{"compound": "S3SbTl3", "space_group": "R3m", "method": "HSEsol", "net magnetic moment [μB/atom]": 0.00}
{"compound": "Pb3O4", "space_group": "Pbam", "method": "HSE", "calculated least direct gap [eV]": 2.41}
{"compound": "BaCo2O3", "space_group": "Cmc21", "method": "r²SCAN+U+rVV10", "volume [Å³/atom]": 14.8}
{"compound": "Cu3Pd2Zn2", "space_group": "R-3m", "method": "r²SCAN", "formation energy [eV/atom]": -0.25}
{"compound": "AuCs2Sb", "space_group": "Cmcm", "method": "HSE06 with spin-orbit coupling", "calculated band gap [eV]": 1.67}
{"compound": "AuK3O3Sn2", "space_group": "P-3m1", "method": "HSE", "calculated band gap [eV]": 1.51}
{"compound": "ordered FeCo2Ge0.75Si0.25", "space_group": "Pm-3m", "method": "r²SCAN", "density [g/cm³]": 8.53, "energy above competing phases [meV/atom]": 1, "cohesive energy [eV/atom]": 4.81, "states at Fermi level [per eV per atom]": 0.15}
{"compound": "BiNa2SbSe4", "space_group": "P2/m", "system": "metal: Na", "method": "r²SCAN+rVV10", "reduction limit against Na [V]": 1.60, "capacity for Na of the first step of reduction [mAh/g]": 39, "oxidation limit against Na [V]": 2.28, "capacity for Na of the first step of oxidation [mAh/g]": 39}
{"compound": "CoF18Fe5Li3", "space_group": "P321", "method": "r²SCAN+U", "density [g/cm³]": 3.83}
{"compound": "HfPt3Sn3Th2", "space_group": "Imm2", "method": "HSE", "calculated least direct gap [eV]": 1.18}
{"compound": "ArNi2O4", "space_group": "R-3m", "method": "r²SCAN+rVV10", "calculated least direct gap [eV]": 1.91}
{"compound": "ordered Zn2NI0.5Cl0.5", "space_group": "Pmn21", "method": "r²SCAN+rVV10", "volume [Å³/atom]": 18.2}